Calculated properties

trigonal Ca₃SeS₂ (space group P-3m1, no. 164) | r2SCAN | E_form: -2.41 eV atom⁻¹
monoclinic AgHg₂InS₄ (space group Cm, no. 8) | r²SCAN+rVV10 | E_form: -0.36 eV atom⁻¹
monoclinic CrTi₂F₉ (space group C2, no. 5) | r²SCAN+U | E_form: -3.46 eV atom⁻¹
tetragonal AmOBr (space group P4/nmm, no. 129) | r²SCAN+rVV10 | E_form: -2.80 eV atom⁻¹ [lab value: formation enthalpy = -887 kJ/mol (298 K)]
monoclinic Cu(HSeO₃)₂ (space group P2₁/c, no. 14) | r²SCAN+rVV10 | E_form: -0.89 eV atom⁻¹
K2Cu(CO3)2 (space group Fdd2) | r2SCAN | E_form: -1.61 eV atom⁻¹
HgGa4As4S (space group R3m) | r2SCAN | E_form: -0.42 eV atom⁻¹
hexagonal Ca₂V₃O₈ (space group P6₃, no. 173) | r²SCAN+U | E_form: -2.74 eV atom⁻¹
rhombohedral CaIrF₆ (space group R-3, no. 148) | r2SCAN | E_form: -2.64 eV atom⁻¹
tetragonal Bi₂OSe₂ (space group P4/nmm, no. 129) | r²SCAN+rVV10 | E_form: -0.74 eV atom⁻¹
orthorhombic KPrF₄ (space group Pnma, no. 62) | r2SCAN | E_form: -3.98 eV atom⁻¹
hexagonal BaYbSi₄N₇ (space group P6₃mc, no. 186) | r2SCAN | E_form: -1.41 eV atom⁻¹
BiRhTeO6 (space group P-31c) | r2SCAN | E_form: -1.16 eV atom⁻¹
monoclinic La₃Os₂O₁₀ (space group C2/m, no. 12) | r2SCAN | E_form: -2.54 eV atom⁻¹
rhombohedral SrCaTeSe (space group R3m, no. 160) | r²SCAN+rVV10 | E_form: -2.15 eV atom⁻¹
PbTe (space group Pm-3m) | r²SCAN+rVV10 | E_form: -0.24 eV atom⁻¹ [lab value: PbTe (Fm-3m): formation enthalpy = -70.7 kJ/mol (298 K)]
Nb2Te3 (space group C2/m) | r²SCAN+rVV10 | E_form: -0.54 eV atom⁻¹
orthorhombic CrPO₄ (space group Imma, no. 74) | r²SCAN+U | E_form: -2.47 eV atom⁻¹
Cu3NbTeSe3 (space group R3m) | r2SCAN | E_form: -0.55 eV atom⁻¹
hexagonal TiOsP (space group P-62m, no. 189) | r2SCAN | E_form: -0.91 eV atom⁻¹
tetragonal La₂MgO₂Se₂ (space group P-4m2, no. 115) | r2SCAN | E_form: -2.85 eV atom⁻¹
orthorhombic Ca₂MoO₄ (space group Pbca, no. 61) | r²SCAN+U | E_form: -2.80 eV atom⁻¹
cubic Dy₂O₃ | r2SCAN | E_form: -3.91 eV atom⁻¹ [lab value: formation enthalpy = -1863.1 kJ/mol (298 K)]
monoclinic InSbS₄ (space group P2/m, no. 10) | r²SCAN+rVV10 | E_form: -0.40 eV atom⁻¹
orthorhombic Sr₄MnRuO₈ (space group Cmmm, no. 65) | r²SCAN+U | E_form: -2.60 eV atom⁻¹
triclinic Ca₂TiSnSi₂O₁₀ (space group P-1, no. 2) | r2SCAN | E_form: -3.04 eV atom⁻¹
hexagonal BaI₂ (space group P-62m, no. 189) | r²SCAN+rVV10 | E_form: -2.10 eV atom⁻¹ [lab value: BaI2 (Pnma): formation enthalpy = -602 kJ/mol (298 K)]
orthorhombic CaZnO₂ (space group Pnma, no. 62) | r2SCAN | E_form: -2.39 eV atom⁻¹
rhombohedral Zn₂GaV₃O₈ (space group R-3, no. 148) | r²SCAN+U | E_form: -2.27 eV atom⁻¹
tetragonal YBi₂Cu₂O₄Se₂ (space group I4/mmm, no. 139) | r²SCAN+rVV10 | E_form: -1.58 eV atom⁻¹
tetragonal In₃GaTe₄ (space group I-42m, no. 121) | r²SCAN+rVV10 | E_form: -0.36 eV atom⁻¹
monoclinic AgRh(SO₄)₂ (space group C2/m, no. 12) | r2SCAN | E_form: -1.15 eV atom⁻¹